Simulation summary

SrCdO2 [P4/mmm, No. 123] | WC | density of states within about 0.2 eV of the Fermi level: 0.108 states/eV per atom
SrCuIn3 [I4mm, No. 107] | r²SCAN | density of states within about 0.2 eV of the Fermi level: 0.356 states/eV per atom | Drude plasma energy (mean over directions): 5.886 eV | Drude plasma energy (in the basal plane): 5.962 eV | Drude plasma energy (along c): 5.729 eV | resistivity times mean free path, ρλ (mean over directions): 13.72 10⁻¹⁶ Ω m² | resistivity times mean free path, ρλ (in the basal plane): 13.17 10⁻¹⁶ Ω m²
IrGa2 [Immm, No. 71], in the IrAl2 lattice | r2SCAN+SOC | density of states within about 0.2 eV of the Fermi level: 0.179 states/eV per atom | mean Fermi velocity: 8.178 10⁵ m/s
PbSi3Ge4 [R3m, No. 160] | GGA-PBEsol | density of states within about 0.2 eV of the Fermi level: 0.159 states/eV per atom | shear modulus (Hill average): 32.31 GPa | Young's modulus (Hill average): 82.92 GPa | elastic constant C11: 110.3 GPa | elastic constant C12: 42.52 GPa | elastic constant C13: 37.58 GPa
ordered LaAl0.25Ga0.75 [Cm, No. 8], (001) biaxial strain, ε = +2% | vdW-DF3-opt1 | density of states within about 0.2 eV of the Fermi level: 1.133 states/eV per atom
YSc2Au3 [P4/mmm, No. 123] | r2SCAN+rVV10 | density of states within about 0.2 eV of the Fermi level: 0.601 states/eV per atom
GaSb3As4 [P-3m1, No. 164] | optB88-vdW | density of states within about 0.2 eV of the Fermi level: 0.408 states/eV per atom
Ca3ZnAg2 [P4/mmm, No. 123] | HSE06 | density of states within about 0.2 eV of the Fermi level: 0.603 states/eV per atom